Computed values

Formula & Case & Method & Remark & Segregation energy at the most stable site, relative to the most stable site in bulk Mo (negative = bound) [eV] \\
\hline
Sc at the Σ5 (310)[001] symmetric tilt grain boundary in bcc Mo & 1.27 solute atoms per nm² & GGA-PBEsol & the same calculation in r2SCAN missed its lab check & -0.29 \\